First-principles data

We ran MACE-MPA-0 (machine-learned potential) on W6PtAl in Pm-3 and found that its lowest zone-centre optic mode frequency (negative when imaginary) is 76.94 1/cm. We ran r2SCAN+rVV10 on C12H14MnN4O14 in P-1 (at 1 GPa) and found that its lowest zone-centre optic mode frequency (negative when imaginary) is 61.30 1/cm.